tetragonal P42/nmc HfO2 with Ca substituting 3.12% of the cation sites and charge-compensating vacancies on 1.56% of the O sites, -3% biaxial strain relative to the polar phase's (111) plane, lowest-energy orientation for this phase, one Hf31CaO63 SQS cell
functional: r2SCAN+rVV10
remark: the tetragonal cell is distorted, and is tetragonal only on average
density ρ: 10.063 g/cm³
effective frequency of the polar lattice vibrations: 278 1/cm

scandium and fluorine co-doped monoclinic HfO2 (P21/c) with cation-site and anion-site dopant fractions of 12.5% and 6.25% respectively, zero stress, one Hf28Sc4O60F4 special quasirandom structure (SQS)
functional: r2SCAN+rVV10
density ρ: 9.395 g/cm³
effective frequency of the polar lattice vibrations: 348 1/cm